DFT results

Crystal, System, Method, Remark, Solution energy (taking up wurtzite BeO and giving off monoclinic HfO2) [eV per Be]
a free-standing (001) film of 6 cation layers cut from polar orthorhombic (Pca21) HfO2, "polar axis c, 1×2 cell, with 2 × (OH⁻ added on the positive face and H⁺ added on the negative face), doped with 1 Be for Hf and 1 O vacancy per 52 Å² cell, dopants in the middle layers", one-shot HSE06 on r²SCAN+rVV10 orbitals and geometries, not checked against measurements; the doped film is only metastable, 1.834